Computed values

* TiCu₂Ge (titanium copper germanide) (P4/mmm): PBEsol+DMFT largest lasting moment of a d shell in the paramagnet 0.190 μB, largest instantaneous moment of a d shell 1.656 μB
* CaRu2As2 (I4/mmm), (100) surface, 4.2 Å film: DFT (r2SCAN) density of states within about 0.2 eV of the Fermi level 0.974 states/eV per atom